Calculated properties

Bi2Cu(SeO3)4 in P21/c; r²SCAN; hole mass (at 4° from a): 10 m_e; hole mass (at 4° from the normal to the ab plane): 30 m_e
Ni12Pt2Ge7 in P-6; r²SCAN; resistivity times mean free path along worst axis: 19.3 ×10⁻¹⁶ Ω m²
TaCoGa5 in P4/mmm; r²SCAN; wavelength (dip in reflectance): 400 nm; reflectance (dip in reflectance): 44 %
HfPt6Al in P4/mmm; r²SCAN; unscreened plasma energy of free electrons: 3.55 eV; lowest plasmon: 21.39 eV; sunlight absorbed by an opaque piece: 44 %; daylight through a 10 nm film: 15 %; width of hyperbolic range: 0.00 eV; mean interband ε2 from 800 to 2500 nm: 22
Pt3In8Ga in Pm-3m; r²SCAN; unscreened plasma energy of free electrons: 5.98 eV; lowest plasmon: 12.41 eV; plasmonic quality −ε1/ε2 at 633 nm: 0.18; sunlight absorbed by an opaque piece: 29 %; daylight through a 10 nm film: 19 %; mean interband ε2 from 800 to 2500 nm: 43
C2HCuN4O2 in P212121; r²SCAN+rVV10; mean Bader basin volume (Cu): 15.1 Å³; mean Bader basin volume (C): 7.1 Å³; mean Bader basin volume (O): 16.0 Å³; mean Bader basin volume (N): 11.0 Å³; mean Bader basin volume (H): 5.4 Å³
CrRh6Zn in P4/mmm; r²SCAN+SOC; magnetic anisotropy constant: 0.13 MJ/m³; magnetic anisotropy energy: 0.087 meV per magnetic atom
Zr2MoZn in P4/mmm; r²SCAN; permittivity at 633 nm (ε1): 4.6; permittivity at 633 nm (ε2): 18
MgFe4Rh5 in P4/mmm; r²SCAN; interband ε2 (3 eV): 21; interband ε2 (5 eV): 6.2
BaSrAuZn in Amm2; r²SCAN; volume: 33 Å³ per atom
vanadium antimonate in P21/c; r²SCAN; bulk over shear modulus: 1.98; longitudinal sound speed: 7.83 km/s; transverse sound speed: 4.30 km/s; mean sound speed: 4.79 km/s; Debye temperature: 641 K; minimum lattice thermal conductivity: 1.8 W/(m K)
KLiBaBr4 in P21/m; r²SCAN+rVV10; electron mass (along b): 0.46 m_e; electron mass (at 2° from c): 0.48 m_e; electron mass (at 2° from the normal to the bc plane): 0.64 m_e
Y4ZnN2S in P-6m2; r²SCAN; interband ε2 (3 eV): 4.5; interband ε2 (5 eV): 5.4
Sr3Pd7Ag2 in R-3m; r²SCAN; resistivity times mean free path along worst axis: 34.9 ×10⁻¹⁶ Ω m²
HfZr3BN3 in Pm-3m; r²SCAN; field gradient Vzz (Hf): 0.00 ×10²¹ V/m²; field gradient Vzz (Zr): -9.39 ×10²¹ V/m²; field gradient's asymmetry (Zr): 0.00; quadrupole coupling size (Zr): 40.0 MHz; highest NQR line (Zr): 12.0 MHz; field gradient Vzz (B): 0.00 ×10²¹ V/m²
Mg4AgGa3 in Pmma; r²SCAN (remark: elastically unstable); elastic constant (C11): 94.1 GPa; elastic constant (C12): 43.3 GPa; elastic constant (C13): 40.2 GPa; elastic constant (C22): 64.9 GPa; elastic constant (C23): 58.1 GPa; elastic constant (C33): 83.2 GPa